First-principles data

Compound & Space group & System & Functional & Result \\
\hline
HfCoIr & Imma & - & r²SCAN & magnon stiffness constant D 607 meV Å²; magnetic exchange stiffness (A$_{ex}$) 9.6 pJ/m \\
rhombohedral Bi$_6$SeO$_{12}$ & R$\bar{3}$ & tin-for-bismuth substitution (Sn$_{\mathrm{Bi}}$) & r²SCAN with HSE06 band edges & zero-phonon line (ZPL) for hole capture at q = -1 2.87 eV; relaxation energy for hole capture in charge state -1 1.98 eV; avg. phonon energy (h⁺ capture at q = -1) 28 meV; Huang–Rhys factor (lower bound) for hole capture in the -1 charge state 71.2; classical barrier ΔE$_b$ for non-radiative hole capture in the -1 charge state 0.10 eV; peak emission energy E$_{em}$ for hole capture at charge -1 (if radiative) 0.90 eV \\